Calculated properties

| Compound | System | Theory | Remark | Result |
|---|---|---|---|---|
| CH$_{3}$NCH(ads) on NbSi$_{2}$(10$\bar{1}$2) with Si termination | - | RPBE//rev-vdW-DF2 | the same calculation in rev-vdW-DF2 missed its lab check | formation energy referenced to gas-phase CH$_{4}$, NH$_{3}$ and H$_{2}$ 2.75 eV |
| single H$_{2}$ molecule in an interstitial position in amorphous 1:2 In-Ga oxide | mean over sites beside voids, Fermi level at the conduction band minimum, against H2 gas | HISS | a learned potential made the glass; not checked against measurements | defect formation energy (DFE) for q = 0, H$_{2}$ in molecular form 0.27 eV |
| N on O's site in amorphous InGaZnO4 of low density (5.24 g/cm³) | at an O site originally bonded to Ga at 1.82 Å, Zn at 1.90 Å, In at 2.11 Å, Fermi level at the conduction band minimum, against ½N2 and ½O2 | DD-PBE0 | a learned potential made the glass; not checked against measurements, and a related check on crystals missed; one site in one model | E$_{form}$, charge state +1 6.82 eV |
| interstitial O in non-crystalline Ga-Zn oxide of metal ratio Ga:Zn = 1:5 | at a site where it rests at charge 0 as a peroxide ion, with O bonded to Ga at 1.94 Å, Zn at 2.05 Å, Zn at 2.23 Å, and O bonded to Zn at 1.97 Å, Zn at 2.14 Å, Fermi level at the conduction band minimum, against ½O2 | DD-PBE0 | a learned potential made the glass; not checked against measurements, and a related check on crystals missed; one site in one model | E$_{form}$, charge state 0 0.91 eV; E$_{form}$, charge state -2 -2.22 eV |
| cyclo-CCCH(O)CHCHCH adsorbed on Rh(211) | - | rev-vdW-DF2 | this method missed its lab check | formation energy referenced to gas-phase H$_{2}$O, CH$_{4}$ and H$_{2}$ 6.07 eV |
| atomic O on Mo(321) | - | r2SCAN+rVV10//rev-vdW-DF2 | the same calculation in rev-vdW-DF2 missed its lab check | ΔE$_{f}$ [H$_{2}$O(g)/H$_{2}$(g) reference] -1.94 eV |
| SiHCl2 adsorbed on W(110) | - | RPBE//rev-vdW-DF2 | the same calculation in rev-vdW-DF2 missed its lab check; some starts fell apart, so it may be short-lived | formation energy referenced to gas-phase HCl, SiH$_{4}$ and H$_{2}$ -2.86 eV |
| one N atom replacing one O atom in amorphous In-Ga-Zn oxide (In:Ga:Zn atomic ratio 2:2:1) | at an O site originally bonded to In at 2.12 Å, Zn at 2.13 Å, In at 2.19 Å, In at 2.25 Å, Fermi level at the conduction band minimum, against ½N2 and ½O2 | DD-PBE0 | a learned potential made the glass; not checked against measurements, and a related check on crystals missed; one site in one model | E$_{form}$, charge state +1 5.67 eV; E$_{form}$, charge state -1 3.20 eV |
| N on O's site in amorphous In-Ga-Zn oxide (In:Ga:Zn = 1:4:1) | at an O site originally bonded to Ga at 1.83 Å, Ga at 1.92 Å, Ga at 2.15 Å, Fermi level at the conduction band minimum, against ½N2 and ½O2 | HISS | a learned potential made the glass; not checked against measurements, and a related check on crystals missed; one site in one model | E$_{form}$, charge state -1 3.18 eV |
| a C vacancy near the interface of SiO2 on 4H-SiC(11-20) | 0.8 Å into the 4H-SiC from interface 2, at a site bonded to 1 O + 3 Si, Fermi level at the VBM of 4H-SiC, against graphite | r2SCAN | one site in one model; not converged with the cell's size; an unsure charge correction; not checked against measurements | E$_{form}$(q = -4) 9.53 eV |
| adsorbed SiH$_{2}$OC(CF$_{3}$)(CHC(CF$_{3}$)(O)) on Ru(0001) | - | RPBE//rev-vdW-DF2 | the same calculation in rev-vdW-DF2 missed its lab check | ΔE$_{f}$ (references: H$_{2}$O(g), CH$_{4}$(g), SiH$_{4}$(g), HF(g), H$_{2}$(g)) 9.80 eV |
| OSiO on tetragonal MoSi$_{2}$(112) with Si termination | - | r2SCAN+rVV10//rev-vdW-DF2 | the same calculation in rev-vdW-DF2 missed its lab check; the surface itself rearranges | formation energy referenced to gas-phase H$_{2}$O, SiH$_{4}$ and H$_{2}$ -2.76 eV |